the MgO2Zn (010) surface (Pmmn) (8.5-Å-thick slab) was studied in revPBE+D3(BJ), where its ionization potential equals 5.1 eV.
Within DFT-PBE, the Pb6S5Se (10-10) surface (P-3m1) (11.1-Å-thick slab) is found to have an ionization potential of 4.9 eV.
the GeSi2Sn (11-20) surface (R3m) (4.1 Å film with H-terminated surfaces) was studied in revPBE, where its ionization potential equals 4.9 eV.
the O7Sc2SiTi (010) surface (Cm) (4.3-Å-thick slab) was studied in DFT-r2SCAN, where its ionization potential equals 5.5 eV.